Task: estimate the HSE06 result for orthorhombic perovskite YInO$_3$ (+3% (001) biaxial strain, out-of-plane dimension fixed).
Answer: lowest optical-branch frequency at the BZ center (negative for an imaginary mode) 75.97 cm^-1

Q: What does PBEsol give for tetragonal Ba$_2$GeO$_4$ [I4/mmm, tetragonal]?
A: The lowest optical-branch frequency at the BZ center (negative for an imaginary mode) is 102.3 cm^-1.